{"formula": "Pt4AgB", "sg": "C2/c", "xc": "r²SCAN", "nearest neighbours (Pt–B) [Å]": 2.09, "nearest neighbours (Pt–Ag) [Å]": 2.82}
{"formula": "Co3TeO6", "sg": "C2/c", "xc": "r2SCAN+U", "nearest neighbours (Te–O) [Å]": 1.91, "nearest neighbours (Co–O) [Å]": 1.93}
{"formula": "Gd6Mg23C", "sg": "Fm-3m", "xc": "r²SCAN", "nearest neighbours (Gd–C) [Å]": 2.55, "nearest neighbours (Mg–Mg) [Å]": 2.91}
{"formula": "Ca8Pd3Au2", "sg": "Cmmm", "xc": "r²SCAN", "nearest neighbours (Ca–Pd) [Å]": 3.02, "nearest neighbours (Ca–Au) [Å]": 3.09}
{"formula": "Nd2Ni2Cd", "sg": "P4/mbm", "xc": "r²SCAN", "nearest neighbours (Ni–Ni) [Å]": 2.42, "nearest neighbours (Nd–Ni) [Å]": 2.90, "nearest neighbours (Ni–Cd) [Å]": 3.01}
{"formula": "C4H5BrN2S", "sg": "Pca21", "xc": "r2SCAN+rVV10", "nearest neighbours (H–N) [Å]": 1.04, "nearest neighbours (C–H) [Å]": 1.08, "nearest neighbours (C–N) [Å]": 1.33, "nearest neighbours (C–S) [Å]": 1.66, "nearest neighbours (H–Br) [Å]": 2.16}
{"formula": "Co2HfGa", "sg": "P4/mmm", "xc": "r²SCAN", "nearest neighbours (Co–Ga) [Å]": 2.61, "nearest neighbours (Co–Hf) [Å]": 2.61}
{"formula": "Mg2Ir3Sn", "sg": "P-3m1", "xc": "r²SCAN", "nearest neighbours (Mg–Ir) [Å]": 2.66, "nearest neighbours (Ir–Sn) [Å]": 2.71}